Task: estimate the DFT-r2SCAN result for Pt1 Sc2 Sn1 [P4/mmm].
Answer: Sc 3d PDOS per atom integrated over occupied states 1.8, occupied Sc 3d band center relative to the Fermi level -2.60 eV, Pt 5d PDOS per atom integrated over occupied states 9.0, occupied Pt 5d band center relative to the Fermi level -3.91 eV, Sn 5s PDOS per atom integrated over occupied states 1.5 and occupied Sn 5s band center relative to the Fermi level -7.86 eV

Q: What does r2SCAN+rVV10 give for Rb2 S4 Zr1 [Pbca]?
A: The Rb 4p PDOS per atom integrated over occupied states is 6.0, the band center ε_4p − E_VBM of occupied Rb states is -10.41 eV, the Zr 4d PDOS per atom integrated over occupied states is 2.6, the S 3p PDOS per atom integrated over occupied states is 4.7 and the band center ε_3p − E_VBM of occupied S states is -2.21 eV.

Q: What does DFT-r2SCAN give for Ba3 O9 Pd2 Y1 [P6_3/mmc]?
A: The O 2p PDOS per atom integrated over occupied states is 5.0 and the occupied O 2p band center relative to the Fermi level is -2.13 eV.

Task: estimate the r2SCAN+rVV10 result for Y5In2Bi2 [Cmce].
Answer: Y 4d PDOS per atom integrated over occupied states 2.0, occupied Y 4d band center relative to the Fermi level -2.06 eV, In 5s PDOS per atom integrated over occupied states 1.1, occupied In 5s band center relative to the Fermi level -5.89 eV, In 5p PDOS per atom integrated over occupied states 2.6 and occupied In 5p band center relative to the Fermi level -1.78 eV

Task: estimate the DFT-r2SCAN result for C2 Hf1 Nb1 [R-3m].
Answer: Hf 5d PDOS per atom integrated over occupied states 2.8, Nb 4d PDOS per atom integrated over occupied states 3.8, C 2p PDOS per atom integrated over occupied states 3.3 and occupied C 2p band center relative to the Fermi level -3.90 eV

Q: What does DFT-r2SCAN give for Pd5Au6Sn [Immm]?
A: The Sn 5p PDOS per atom integrated over occupied states is 2.6 and the occupied Sn 5p band center relative to the Fermi level is -4.45 eV.

Q: What does DFT-r2SCAN give for Pd5Pt2Ga3 [C2/m]?
A: The Ga 4p PDOS per atom integrated over occupied states is 2.0 and the occupied Ga 4p band center relative to the Fermi level is -4.23 eV.

Q: What does DFT-r2SCAN give for Y3Cu4B4C3 [I4/mmm]?
A: The Y 4d PDOS per atom integrated over occupied states is 1.9, the occupied Y 4d band center relative to the Fermi level is -3.44 eV, the Cu 3d PDOS per atom integrated over occupied states is 9.6, the occupied Cu 3d band center relative to the Fermi level is -3.50 eV, the B 2p PDOS per atom integrated over occupied states is 2.7 and the occupied B 2p band center relative to the Fermi level is -4.36 eV.